Relaxed structures from a DFT study of SiH3CH3 adsorbed on Si-terminated CoSi2(111) precovered with 2.7 Me-amd per nm²

They can include metastable forms and reference structures, such as a clean host or a free molecule. Learned potentials proposed many of the starting structures, and made any amorphous part.

A slab (C17Co48H42N8Si97), relaxed in rev-vdW-DF2 with the first 72 atoms held:
212
Lattice="13.1029 0 0 -6.5515 11.3475 0 0 0 30" pbc="T T F"
Si 4.368 0 6
Si 10.919 0 6
Si 1.092 1.891 6
Si 7.643 1.891 6
Si -2.184 3.783 6
Si 4.368 3.783 6
Si 1.092 5.674 6
Si 7.643 5.674 6
Si -2.184 7.565 6
Si 4.368 7.565 6
Si -5.46 9.456 6
Si 1.092 9.456 6
Co 2.184 0 6.772
Co 8.735 0 6.772
Co -1.092 1.891 6.772
Co 5.46 1.891 6.772
Co 2.184 3.783 6.772
Co 8.735 3.783 6.772
Co -1.092 5.674 6.772
Co 5.459 5.674 6.772
Co -4.368 7.565 6.772
Co 2.184 7.565 6.772
Co -1.092 9.456 6.772
Co 5.459 9.456 6.772
Si 0 0 7.544
Si 6.551 0 7.544
Si 3.276 1.891 7.544
Si 9.827 1.891 7.544
Si 0 3.783 7.544
Si 6.551 3.783 7.544
Si -3.276 5.674 7.544
Si 3.276 5.674 7.544
Si 0 7.565 7.544
Si 6.551 7.565 7.544
Si -3.276 9.456 7.544
Si 3.276 9.456 7.544
Si 2.184 0 9.088
Si 8.735 0 9.088
Si -1.092 1.891 9.088
Si 5.46 1.891 9.088
Si 2.184 3.783 9.088
Si 8.735 3.783 9.088
Si -1.092 5.674 9.088
Si 5.459 5.674 9.088
Si -4.368 7.565 9.088
Si 2.184 7.565 9.088
Si -1.092 9.456 9.088
Si 5.459 9.456 9.088
Co 0 0 9.861
Co 6.551 0 9.861
Co 3.276 1.891 9.861
Co 9.827 1.891 9.861
Co 0 3.783 9.861
Co 6.551 3.783 9.861
Co -3.276 5.674 9.861
Co 3.276 5.674 9.861
Co 0 7.565 9.861
Co 6.551 7.565 9.861
Co -3.276 9.456 9.861
Co 3.276 9.456 9.861
Si 4.368 0 10.633
Si 10.919 0 10.633
Si 1.092 1.891 10.633
Si 7.643 1.891 10.633
Si -2.184 3.783 10.633
Si 4.368 3.783 10.633
Si 1.092 5.674 10.633
Si 7.643 5.674 10.633
Si -2.184 7.565 10.633
Si 4.368 7.565 10.633
Si -5.46 9.456 10.633
Si 1.092 9.456 10.633
Si 0.01 0.012 12.174
Si 6.564 0.023 12.18
Si 3.299 1.885 12.173
Si 9.825 1.88 12.175
Si -0.033 3.787 12.172
Si 6.536 3.78 12.18
Si -3.265 5.697 12.182
Si 3.282 5.688 12.174
Si 6.568 7.539 12.179
Si 0.002 7.561 12.177
Si -3.273 9.461 12.177
Si 3.26 9.458 12.175
Co 1.108 1.927 12.933
Co 4.349 3.795 12.947
Co 1.092 5.655 12.922
Co 4.392 7.583 12.944
Co 7.631 9.448 12.921
Co 4.381 11.335 12.941
Co 7.647 1.917 12.972
Co 10.875 3.789 12.966
Co 7.664 5.638 12.963
Co -2.168 7.594 12.962
Co 1.063 9.459 12.958
Co -2.16 11.331 12.972
Si 2.183 0.005 13.63
Si -1.089 1.893 13.647
Si 2.188 7.563 13.643
Si 8.74 0.003 13.664
Si 5.454 1.903 13.697
Si 2.191 3.796 13.745
Si -1.09 5.67 13.691
Si 5.46 5.678 13.7
Si 8.732 7.562 13.695
Si 5.466 9.464 13.744
Si 8.725 3.764 13.816
Si -1.085 9.464 13.803
Si 1.147 1.93 15.219
Si 4.331 3.799 15.243
Si 1.093 5.637 15.2
Si -2.168 7.59 15.246
Si 4.389 7.611 15.236
Si 7.619 9.436 15.198
Si 7.658 1.906 15.307
Si 10.838 3.746 15.267
Si 7.665 5.601 15.257
Si 1.041 9.479 15.285
Si -2.118 11.312 15.3
Si 4.39 11.322 15.252
Co -1.061 1.888 15.919
Co 2.16 7.566 15.905
Co -4.332 11.329 15.886
Co 2.197 11.332 15.931
Co 5.449 1.899 15.982
Co -1.099 5.629 16.003
Co 5.469 5.696 16.013
Co 8.712 7.542 16.011
Co 5.497 9.483 16.147
Co 2.192 3.833 16.168
Co 8.725 3.762 16.368
Co -1.092 9.43 16.35
Si 0.076 0.089 16.541
Si -0.068 3.735 16.639
Si -3.226 5.739 16.587
Si 3.328 5.772 16.597
Si 0.053 7.466 16.55
Si -3.376 9.455 16.564
Si 6.592 0.047 16.749
Si 9.875 1.808 16.697
Si 3.274 1.884 16.663
Si 6.428 3.779 16.651
Si 6.567 7.508 16.685
Si 3.266 9.451 16.655
N 1.365 3.783 18.087
N 5.874 8.749 18.062
H 1.012 5.851 18.246
H -2.268 7.516 18.341
H -5.279 9.516 18.275
N 2.628 1.841 18.433
N 8.879 3.914 18.392
N 3.563 8.856 18.43
N -1.161 9.302 18.383
H 10.926 0.064 18.547
N 10.079 1.955 18.507
H 7.58 5.56 18.478
N -0.053 11.309 18.582
H 7.274 1.885 18.7
H 3.874 0.214 18.76
C 4.749 8.465 18.84
H 1.534 9.122 18.772
C 1.725 2.698 18.868
C 1.094 4.982 18.913
C 6.963 9.278 18.914
C 9.596 3.056 19.111
C 8.287 5.03 19.131
C -1.783 8.173 19.073
C 10.752 0.898 19.241
C -0.627 10.237 19.16
C 3.074 0.745 19.29
C 2.396 8.692 19.294
C 7.026 1.056 19.378
H 4.898 3.167 19.388
H 6.627 10.2 19.422
H 2.265 0.023 19.485
H 0.145 4.907 19.47
H 9.048 5.766 19.458
H 2.178 7.631 19.492
H 11.736 1.216 19.627
H 5.398 4.841 19.605
H 1.922 5.161 19.621
H -1.039 7.564 19.622
H 7.301 8.545 19.666
H -2.558 8.505 19.79
H 7.94 0.768 19.927
H 3.726 4.378 19.933
C 4.77 4.048 20.035
H 7.741 4.678 20.024
H 10.139 0.524 20.082
H 6.283 1.427 20.102
C 4.907 7.74 20.146
H 3.458 1.131 20.25
C 1.108 2.514 20.227
H 5.847 7.175 20.165
H 0.142 3.026 20.29
H 4.078 7.032 20.289
H 2.55 9.218 20.252
H 0.954 1.446 20.436
C 9.862 3.292 20.575
H 10.197 4.327 20.74
C -0.656 10.111 20.663
H 10.631 2.614 20.961
H 1.757 2.912 21.028
H 4.903 8.431 21.007
H -0.33 9.108 20.974
H -1.681 10.244 21.049
H -0.012 10.849 21.15
H 8.949 3.15 21.177
Si 5.183 3.706 21.824
H 6.607 3.278 22.001
H 4.322 2.613 22.379
H 4.971 4.921 22.672

A slab (C17Co48H42N8Si97), relaxed in rev-vdW-DF2 with the first 72 atoms held:
212
Lattice="13.1029 0 0 -6.5515 11.3475 0 0 0 30" pbc="T T F"
Si 4.368 0 6
Si 10.919 0 6
Si 1.092 1.891 6
Si 7.643 1.891 6
Si -2.184 3.783 6
Si 4.368 3.783 6
Si 1.092 5.674 6
Si 7.643 5.674 6
Si -2.184 7.565 6
Si 4.368 7.565 6
Si -5.46 9.456 6
Si 1.092 9.456 6
Co 2.184 0 6.772
Co 8.735 0 6.772
Co -1.092 1.891 6.772
Co 5.46 1.891 6.772
Co 2.184 3.783 6.772
Co 8.735 3.783 6.772
Co -1.092 5.674 6.772
Co 5.459 5.674 6.772
Co -4.368 7.565 6.772
Co 2.184 7.565 6.772
Co -1.092 9.456 6.772
Co 5.459 9.456 6.772
Si 0 0 7.544
Si 6.551 0 7.544
Si 3.276 1.891 7.544
Si 9.827 1.891 7.544
Si 0 3.783 7.544
Si 6.551 3.783 7.544
Si -3.276 5.674 7.544
Si 3.276 5.674 7.544
Si 0 7.565 7.544
Si 6.551 7.565 7.544
Si -3.276 9.456 7.544
Si 3.276 9.456 7.544
Si 2.184 0 9.088
Si 8.735 0 9.088
Si -1.092 1.891 9.088
Si 5.46 1.891 9.088
Si 2.184 3.783 9.088
Si 8.735 3.783 9.088
Si -1.092 5.674 9.088
Si 5.459 5.674 9.088
Si -4.368 7.565 9.088
Si 2.184 7.565 9.088
Si -1.092 9.456 9.088
Si 5.459 9.456 9.088
Co 0 0 9.861
Co 6.551 0 9.861
Co 3.276 1.891 9.861
Co 9.827 1.891 9.861
Co 0 3.783 9.861
Co 6.551 3.783 9.861
Co -3.276 5.674 9.861
Co 3.276 5.674 9.861
Co 0 7.565 9.861
Co 6.551 7.565 9.861
Co -3.276 9.456 9.861
Co 3.276 9.456 9.861
Si 4.368 0 10.633
Si 10.919 0 10.633
Si 1.092 1.891 10.633
Si 7.643 1.891 10.633
Si -2.184 3.783 10.633
Si 4.368 3.783 10.633
Si 1.092 5.674 10.633
Si 7.643 5.674 10.633
Si -2.184 7.565 10.633
Si 4.368 7.565 10.633
Si -5.46 9.456 10.633
Si 1.092 9.456 10.633
Si 3.301 1.895 12.191
Si 9.821 1.874 12.161
Si 0 3.782 12.166
Si 6.557 3.767 12.178
Si -3.294 5.711 12.177
Si 3.284 5.673 12.173
Si 0.005 7.607 12.177
Si 6.541 7.562 12.17
Si -3.281 9.45 12.177
Si 3.257 9.444 12.187
Si -0.009 11.319 12.168
Si 6.518 11.343 12.182
Co 7.645 1.836 12.918
Co 1.098 1.891 12.916
Co 10.911 3.788 12.899
Co 1.087 5.68 12.902
Co 7.631 9.448 12.918
Co 4.391 3.813 12.975
Co 7.605 5.679 12.972
Co 4.374 7.542 12.973
Co -2.171 7.598 12.989
Co -2.176 11.312 12.953
Co 4.324 11.344 12.988
Co 1.082 9.502 13.069
Si -1.094 1.897 13.638
Si 8.736 3.77 13.584
Si -1.092 5.684 13.627
Si 2.178 7.555 13.64
Si 5.46 1.879 13.67
Si 2.181 3.786 13.68
Si 8.728 7.566 13.694
Si 5.446 9.45 13.669
Si -4.381 11.342 13.672
Si 8.746 0.015 13.842
Si 5.458 5.686 13.831
Si -1.093 9.458 13.842
Si 1.098 1.896 15.217
Si 7.659 1.883 15.195
Si -2.192 3.806 15.186
Si 1.085 5.667 15.191
Si 7.62 9.451 15.211
Si -2.227 11.325 15.245
Si 10.869 0.028 15.327
Si 4.364 3.826 15.278
Si 7.591 5.723 15.305
Si 4.406 7.538 15.31
Si -2.147 7.599 15.323
Si 1.1 9.507 15.396
Co 8.67 3.797 15.819
Co -1.085 1.902 15.903
Co -1.09 5.674 15.896
Co 2.195 7.577 15.892
Co 5.443 9.465 15.942
Co 2.168 0 15.98
Co 5.425 1.89 15.96
Co 2.188 3.783 15.993
Co -4.333 7.543 15.981
Co 8.759 0.164 16.416
Co 5.461 5.696 16.392
Co -1.087 9.485 16.373
Si 6.503 0.105 16.53
Si 6.596 3.706 16.549
Si -0.002 0.008 16.607
Si -0.005 3.793 16.584
Si 3.148 5.701 16.629
Si -3.403 9.449 16.618
Si 3.24 1.889 16.654
Si 9.838 5.544 16.686
Si 0.05 7.506 16.683
Si 6.602 7.658 16.746
Si 3.277 9.467 16.709
Si 9.917 2.194 16.766
N 8.468 0.129 18.411
H 7.617 2.051 18.436
H 4.397 3.8 18.396
N 5.53 5.575 18.409
N -1.184 9.47 18.399
H 4.485 0.031 18.454
N 10.344 2.732 18.524
N 9.898 5.085 18.531
N -0.05 7.47 18.515
N 3.019 9.452 18.526
H 11.235 0.839 18.594
H 1.161 5.777 18.581
H 4.019 7.639 18.608
N 6.651 7.581 18.574
H 7.543 9.462 18.617
H -3.462 7.145 18.718
C 7.768 1.206 19.12
C 10.149 3.915 19.148
C 4.923 4.444 19.111
C -0.72 8.466 19.13
C 2.337 10.444 19.13
C -1.899 10.521 19.12
C 0.437 6.299 19.227
C 6.113 6.495 19.167
C 11.021 1.666 19.283
C 3.52 8.327 19.298
C 7.173 8.71 19.329
H 1.346 3.417 19.36
C -3.39 6.267 19.379
H 6.77 0.893 19.468
H -0.374 5.585 19.455
H -2.892 10.178 19.466
H 5.679 3.821 19.627
H -1.116 2.015 19.68
H 2.707 7.764 19.784
H 4.183 4.782 19.86
H 6.394 9.192 19.946
H 8.339 1.573 19.991
H 8.78 6.21 19.963
H 8.017 8.427 19.983
H -1.338 10.88 20
H 1.614 0.475 20.087
H 10.408 1.272 20.11
H -2.549 6.406 20.073
H 4.241 8.649 20.07
H 3.731 1.676 20.227
H 0.959 6.562 20.161
C 1.446 3.239 20.444
C -0.958 8.431 20.621
C 2.124 10.356 20.62
Si 2.33 1.612 20.74
C 10.256 3.949 20.658
C 6.145 6.353 20.668
H -2.025 8.588 20.84
H 0.443 3.234 20.895
H 2.012 4.076 20.881
H 1.913 9.324 20.925
H -1.907 4.429 20.98
H 6.574 5.38 20.956
H 1.301 10.994 20.957
H 10.225 2.95 21.097
H 9.433 4.535 21.087
H 5.125 6.379 21.083
H 6.727 7.148 21.144
H -0.651 7.48 21.067
H -0.413 9.239 21.129
H 3.037 10.667 21.157
H 2.405 1.323 22.211

A slab (C17Co48H42N8Si97), relaxed in rev-vdW-DF2 with the first 72 atoms held:
212
Lattice="13.1029 0 0 -6.5515 11.3475 0 0 0 30" pbc="T T F"
Si 4.368 0 6
Si 10.919 0 6
Si 1.092 1.891 6
Si 7.643 1.891 6
Si -2.184 3.783 6
Si 4.368 3.783 6
Si 1.092 5.674 6
Si 7.643 5.674 6
Si -2.184 7.565 6
Si 4.368 7.565 6
Si -5.46 9.456 6
Si 1.092 9.456 6
Co 2.184 0 6.772
Co 8.735 0 6.772
Co -1.092 1.891 6.772
Co 5.46 1.891 6.772
Co 2.184 3.783 6.772
Co 8.735 3.783 6.772
Co -1.092 5.674 6.772
Co 5.459 5.674 6.772
Co -4.368 7.565 6.772
Co 2.184 7.565 6.772
Co -1.092 9.456 6.772
Co 5.459 9.456 6.772
Si 0 0 7.544
Si 6.551 0 7.544
Si 3.276 1.891 7.544
Si 9.827 1.891 7.544
Si 0 3.783 7.544
Si 6.551 3.783 7.544
Si -3.276 5.674 7.544
Si 3.276 5.674 7.544
Si 0 7.565 7.544
Si 6.551 7.565 7.544
Si -3.276 9.456 7.544
Si 3.276 9.456 7.544
Si 2.184 0 9.088
Si 8.735 0 9.088
Si -1.092 1.891 9.088
Si 5.46 1.891 9.088
Si 2.184 3.783 9.088
Si 8.735 3.783 9.088
Si -1.092 5.674 9.088
Si 5.459 5.674 9.088
Si -4.368 7.565 9.088
Si 2.184 7.565 9.088
Si -1.092 9.456 9.088
Si 5.459 9.456 9.088
Co 0 0 9.861
Co 6.551 0 9.861
Co 3.276 1.891 9.861
Co 9.827 1.891 9.861
Co 0 3.783 9.861
Co 6.551 3.783 9.861
Co -3.276 5.674 9.861
Co 3.276 5.674 9.861
Co 0 7.565 9.861
Co 6.551 7.565 9.861
Co -3.276 9.456 9.861
Co 3.276 9.456 9.861
Si 4.368 0 10.633
Si 10.919 0 10.633
Si 1.092 1.891 10.633
Si 7.643 1.891 10.633
Si -2.184 3.783 10.633
Si 4.368 3.783 10.633
Si 1.092 5.674 10.633
Si 7.643 5.674 10.633
Si -2.184 7.565 10.633
Si 4.368 7.565 10.633
Si -5.46 9.456 10.633
Si 1.092 9.456 10.633
Si 0.014 0.018 12.175
Si 6.565 0.019 12.178
Si 3.299 1.884 12.171
Si 9.822 1.878 12.172
Si -0.034 3.784 12.171
Si 6.525 3.78 12.18
Si -3.272 5.7 12.179
Si 3.285 5.686 12.172
Si 6.564 7.538 12.178
Si 0.008 7.551 12.178
Si -3.276 9.464 12.173
Si 3.262 9.456 12.175
Co 1.113 1.933 12.943
Co 1.101 5.637 12.937
Co 4.39 7.579 12.946
Co 7.63 9.449 12.917
Co 4.382 11.334 12.939
Co 7.647 1.915 12.969
Co 4.337 3.795 12.966
Co 10.868 3.792 12.952
Co 7.655 5.638 12.963
Co -2.169 7.6 12.954
Co 1.066 9.453 12.959
Co -2.16 11.331 12.97
Si 2.184 0.005 13.63
Si -1.093 1.897 13.636
Si 2.19 7.559 13.644
Si 8.74 0.001 13.662
Si 5.456 1.901 13.686
Si -1.095 5.674 13.667
Si 5.455 5.674 13.71
Si 8.728 7.562 13.688
Si 5.466 9.461 13.74
Si 2.192 3.786 13.783
Si 8.719 3.766 13.805
Si -1.082 9.466 13.799
Si 1.161 1.929 15.243
Si 10.834 3.752 15.247
Si 1.109 5.624 15.22
Si -2.171 7.609 15.236
Si 4.39 7.611 15.237
Si 7.619 9.437 15.193
Si 7.668 1.905 15.303
Si 4.312 3.782 15.276
Si 7.65 5.6 15.257
Si 1.044 9.478 15.287
Si -2.12 11.312 15.299
Si 4.396 11.316 15.25
Co -1.065 1.889 15.899
Co 2.162 7.562 15.907
Co -4.333 11.326 15.885
Co 2.208 11.331 15.927
Co 5.459 1.891 15.96
Co -1.111 5.659 15.962
Co 5.452 5.686 16.028
Co 8.703 7.543 16
Co 5.505 9.481 16.142
Co 2.174 3.807 16.321
Co 8.728 3.764 16.356
Co -1.087 9.436 16.353
Si 0.073 0.089 16.538
Si -0.116 3.765 16.54
Si -3.232 5.744 16.558
Si 3.317 5.779 16.616
Si 0.054 7.465 16.554
Si -3.373 9.447 16.556
Si 6.603 0.049 16.743
Si 3.295 1.844 16.712
Si 9.88 1.811 16.694
Si 6.434 3.768 16.65
Si 6.56 7.502 16.683
Si 3.274 9.447 16.655
N 5.892 8.76 18.065
N 1.814 3.788 18.324
H -2.248 7.532 18.345
H -5.26 9.533 18.255
N 8.925 3.949 18.376
H 1.131 5.772 18.35
N 3.581 8.863 18.431
N -1.113 9.299 18.382
N 2.901 1.765 18.506
N 10.123 1.989 18.497
H 7.584 5.559 18.484
H 10.954 0.091 18.583
H -2.678 11.288 18.649
N -0.002 11.304 18.575
H 7.318 1.884 18.686
H 1.548 9.102 18.76
C 4.771 8.493 18.85
C 6.998 9.275 18.905
C 1.198 4.914 19.032
C 2.144 2.73 19.057
C 9.672 3.11 19.087
C 8.338 5.068 19.115
C -1.739 8.173 19.074
C 10.857 0.974 19.232
C -0.554 10.223 19.155
C 3.289 0.607 19.292
C 2.415 8.7 19.296
C 7.086 1.053 19.365
H 0.171 4.694 19.375
H 9.091 5.836 19.381
H 6.671 10.185 19.44
H 11.879 1.306 19.493
H 5.533 4.851 19.549
H 2.213 7.641 19.517
H 2.415 0.034 19.648
H 4.818 3.242 19.592
H -0.997 7.546 19.604
H 7.354 8.527 19.634
H -2.495 8.514 19.807
H 8.011 0.769 19.896
H 1.804 5.219 19.907
H 7.851 4.724 20.043
H 6.351 1.42 20.101
C 4.886 4.192 20.145
H 3.883 4.644 20.146
H 10.326 0.669 20.152
H 3.901 0.896 20.166
H 5.861 7.231 20.208
C 4.936 7.819 20.182
H 2.556 9.253 20.241
H 4.094 7.142 20.374
C 1.697 2.551 20.485
C 10.012 3.387 20.529
H 1.223 1.564 20.599
H 10.247 4.451 20.669
C -0.537 10.073 20.655
H 0.977 3.313 20.794
H 10.876 2.798 20.854
H -0.194 9.068 20.94
H 4.972 8.548 21.011
H -1.55 10.191 21.074
H 0.116 10.81 21.134
H 2.551 2.578 21.181
H 9.166 3.149 21.196
H 6.846 3.284 21.923
Si 5.51 3.958 21.89
H 5.652 5.269 22.599
H 4.572 3.109 22.692

A slab (C17Co48H42N8Si97), relaxed in rev-vdW-DF2 with the first 72 atoms held:
212
Lattice="13.1029 0 0 -6.5515 11.3475 0 0 0 30" pbc="T T F"
Si 4.368 0 6
Si 10.919 0 6
Si 1.092 1.891 6
Si 7.643 1.891 6
Si -2.184 3.783 6
Si 4.368 3.783 6
Si 1.092 5.674 6
Si 7.643 5.674 6
Si -2.184 7.565 6
Si 4.368 7.565 6
Si -5.46 9.456 6
Si 1.092 9.456 6
Co 2.184 0 6.772
Co 8.735 0 6.772
Co -1.092 1.891 6.772
Co 5.46 1.891 6.772
Co 2.184 3.783 6.772
Co 8.735 3.783 6.772
Co -1.092 5.674 6.772
Co 5.459 5.674 6.772
Co -4.368 7.565 6.772
Co 2.184 7.565 6.772
Co -1.092 9.456 6.772
Co 5.459 9.456 6.772
Si 0 0 7.544
Si 6.551 0 7.544
Si 3.276 1.891 7.544
Si 9.827 1.891 7.544
Si 0 3.783 7.544
Si 6.551 3.783 7.544
Si -3.276 5.674 7.544
Si 3.276 5.674 7.544
Si 0 7.565 7.544
Si 6.551 7.565 7.544
Si -3.276 9.456 7.544
Si 3.276 9.456 7.544
Si 2.184 0 9.088
Si 8.735 0 9.088
Si -1.092 1.891 9.088
Si 5.46 1.891 9.088
Si 2.184 3.783 9.088
Si 8.735 3.783 9.088
Si -1.092 5.674 9.088
Si 5.459 5.674 9.088
Si -4.368 7.565 9.088
Si 2.184 7.565 9.088
Si -1.092 9.456 9.088
Si 5.459 9.456 9.088
Co 0 0 9.861
Co 6.551 0 9.861
Co 3.276 1.891 9.861
Co 9.827 1.891 9.861
Co 0 3.783 9.861
Co 6.551 3.783 9.861
Co -3.276 5.674 9.861
Co 3.276 5.674 9.861
Co 0 7.565 9.861
Co 6.551 7.565 9.861
Co -3.276 9.456 9.861
Co 3.276 9.456 9.861
Si 4.368 0 10.633
Si 10.919 0 10.633
Si 1.092 1.891 10.633
Si 7.643 1.891 10.633
Si -2.184 3.783 10.633
Si 4.368 3.783 10.633
Si 1.092 5.674 10.633
Si 7.643 5.674 10.633
Si -2.184 7.565 10.633
Si 4.368 7.565 10.633
Si -5.46 9.456 10.633
Si 1.092 9.456 10.633
Si 0.014 0.018 12.175
Si 6.565 0.019 12.178
Si 3.299 1.884 12.171
Si 9.823 1.878 12.172
Si -0.034 3.784 12.171
Si 6.525 3.78 12.18
Si -3.272 5.7 12.179
Si 3.285 5.686 12.172
Si 6.564 7.539 12.178
Si 0.008 7.551 12.178
Si -3.275 9.464 12.173
Si 3.262 9.456 12.175
Co 1.113 1.933 12.942
Co 1.101 5.638 12.936
Co 4.39 7.579 12.946
Co 7.63 9.449 12.917
Co 4.382 11.334 12.939
Co 7.647 1.915 12.969
Co 4.337 3.795 12.965
Co 10.868 3.792 12.952
Co 7.656 5.638 12.963
Co -2.169 7.6 12.954
Co 1.066 9.453 12.96
Co -2.16 11.331 12.971
Si 2.184 0.005 13.63
Si -1.093 1.897 13.636
Si 2.19 7.559 13.645
Si 8.74 0.001 13.661
Si 5.456 1.901 13.686
Si -1.095 5.674 13.667
Si 5.455 5.674 13.709
Si 8.729 7.562 13.688
Si 5.466 9.462 13.74
Si 2.192 3.787 13.782
Si 8.719 3.767 13.805
Si -1.082 9.466 13.799
Si 1.162 1.928 15.242
Si 10.834 3.752 15.247
Si 1.109 5.625 15.219
Si -2.17 7.61 15.236
Si 4.39 7.612 15.237
Si 7.62 9.437 15.193
Si 7.668 1.905 15.303
Si 4.313 3.783 15.276
Si 7.651 5.6 15.257
Si 1.045 9.478 15.287
Si -2.119 11.312 15.3
Si 4.396 11.316 15.25
Co -1.064 1.889 15.899
Co 2.162 7.562 15.908
Co -4.332 11.326 15.885
Co 2.209 11.332 15.927
Co 5.459 1.892 15.961
Co -1.111 5.659 15.963
Co 5.453 5.687 16.027
Co 8.703 7.543 16.001
Co 5.505 9.481 16.141
Co 2.174 3.808 16.318
Co 8.728 3.764 16.356
Co -1.086 9.436 16.353
Si 0.074 0.09 16.538
Si -0.115 3.766 16.538
Si 6.435 3.768 16.65
Si -3.232 5.744 16.558
Si 3.318 5.779 16.615
Si 0.055 7.465 16.554
Si -3.372 9.448 16.557
Si 6.604 0.049 16.743
Si 3.295 1.845 16.712
Si 9.881 1.811 16.694
Si 6.561 7.502 16.682
Si 3.275 9.448 16.655
N 5.892 8.759 18.064
N 1.805 3.788 18.319
H -2.245 7.531 18.346
H -5.259 9.531 18.255
N 8.924 3.949 18.376
H 1.151 5.781 18.361
N 3.582 8.862 18.431
N -1.111 9.299 18.382
N 2.892 1.765 18.505
N 10.123 1.99 18.497
H 7.586 5.561 18.484
H 10.956 0.092 18.581
N 0.001 11.305 18.575
H 7.32 1.885 18.685
H -2.647 11.312 18.66
C 4.772 8.492 18.849
H 1.549 9.1 18.76
C 6.997 9.275 18.905
C 1.194 4.912 19.032
C 2.127 2.726 19.051
C 9.671 3.11 19.088
C 8.339 5.069 19.115
C -1.738 8.174 19.075
C 10.856 0.973 19.232
C -0.552 10.223 19.155
C 3.284 0.609 19.291
C 2.416 8.699 19.297
C 7.084 1.055 19.365
H 0.156 4.704 19.352
H 9.092 5.835 19.382
H 6.67 10.186 19.437
H 11.877 1.305 19.497
H 5.537 4.833 19.527
H 2.214 7.64 19.518
H 2.415 0.009 19.614
H 4.796 3.237 19.595
H -0.995 7.548 19.608
H 7.352 8.528 19.635
H -2.495 8.515 19.806
H 8.008 0.773 19.901
H 1.786 5.194 19.922
H 7.851 4.726 20.043
H 10.322 0.665 20.149
H 6.347 1.424 20.097
C 4.88 4.193 20.133
H 3.885 4.662 20.128
H 3.863 0.904 20.186
H 5.86 7.223 20.201
C 4.938 7.815 20.18
H 2.558 9.252 20.241
H 4.093 7.141 20.374
C 1.667 2.553 20.475
C 10.009 3.387 20.529
H 1.316 1.523 20.631
H 0.848 3.235 20.725
H 10.255 4.449 20.667
C -0.536 10.075 20.656
H 10.867 2.79 20.859
H -0.19 9.072 20.942
H 4.979 8.543 21.009
H -1.55 10.19 21.073
H 0.114 10.814 21.134
H 2.488 2.725 21.19
H 9.159 3.16 21.195
H 6.825 3.272 21.921
Si 5.503 3.974 21.88
H 5.675 5.292 22.569
H 4.549 3.158 22.698
